DFT results

Calculations on Al₂SnS₄ in Pnna with r2SCAN+rVV10 yield a ΔEf of -1.02 eV per atom.

Calculations on Ba₄Nb₉HO₁₆ in Cmmm with r2SCAN meta-GGA yield a ΔEf of -2.66 eV per atom.

Calculations on PdBi₂ in Pnnm with r2SCAN meta-GGA yield a ΔEf of -0.20 eV per atom.

With r2SCAN meta-GGA, we obtain for Pt₈Si₃S in P4/nmm a ΔEf of -0.52 eV per atom.

Calculations on tetragonal inverse spinel magnesium orthostannate with HSE06 hybrid DFT yield a ΔEf of -2.34 eV per atom.

With SCAN, we obtain for HfWO₄ in P2₁/c a ΔEf of -2.87 eV per atom.

With r2SCAN meta-GGA, we obtain for Hf₅Sn₂B₈ in P-6m2 a ΔEf of -0.88 eV per atom.

With HSE06 hybrid DFT, we obtain for NASICON-type sodium titanium phosphate a ΔEf of -2.70 eV per atom.